Simulation summary

crystal  symmetry  case  functional  remark  result  observed
TaMo3S5Te3  Pm, #6  -  MS2  -  density of states N(E) averaged over approximately EF ± 0.4 eV 0.306 states/eV per atom  -
PdMn  P4/mmm, #123  -  LDA  doubtful: the run may have ended in a false, metastable or unconverged electronic or spin state  density of states N(E) averaged over approximately EF ± 0.4 eV 0.729 states/eV per atom; max. atomic spin moment ms 3.254 Bohr magnetons  PdMn (CuAuI type, P4/mmm): ordered moment 4.4 μB (for Mn, 298 K, neutron diffraction)
Mo2VReS8  Pmm2, #25  +3% biaxial strain in the (010) plane, other dimensions held  LDA  -  density of states N(E) averaged over approximately EF ± 0.4 eV 0.361 states/eV per atom; E_strain 21.39 meV/atom; ⟨σ∥⟩ (tension positive) 6.819 GPa  -
Fe9PtSn2  Cmmm, #65  +3.6% uniaxial strain along [100]  PBE  -  density of states N(E) averaged over approximately EF ± 0.4 eV 0.866 states/eV per atom; spin polarization ratio near the Fermi energy -38.81 %; max. atomic spin moment ms 2.383 Bohr magnetons  -
TaMo2N3  P-3m1, #164  -0.75% biaxial strain in the (10-10) plane  PBEsol  -  density of states N(E) averaged over approximately EF ± 0.4 eV 0.410 states/eV per atom; E_strain 2.501 meV/atom; ⟨σ∥⟩ (tension positive) -5.384 GPa  -
Ti3VO8  C2/m  -  PBEsol  doubtful  density of states N(E) averaged over approximately EF ± 0.4 eV 0.279 states/eV per atom; spin polarization ratio near the Fermi energy 87.51 %  -
ReMo3Se8  Imm2, #44  -  GFN1-xTB (tight binding)  doubtful: it relaxed to a cell whose proportions differ from the given one's by over 8%  density of states N(E) averaged over approximately EF ± 0.4 eV 0.276 states/eV per atom  -
AlB2As3  P-6m2  at 1 GPa  LDA  -  density of states N(E) averaged over approximately EF ± 0.4 eV 0.262 states/eV per atom  -